Calculated properties

Ba3SrSn2O8 (space group Cm)
functional: LDA
electron effective mass m*: 0.39 m_e

Bi3SbS8 (space group Cm)
functional: rev-vdW-DF2
electron effective mass m*: 0.38 m_e

MgHgSe2 (space group C2/c)
functional: r2SCAN
remark: doubtful
electron effective mass m*: 0.45 m_e

YSc2Ag3S6 (space group P31m)
functional: r2SCAN
electron effective mass m*: 0.81 m_e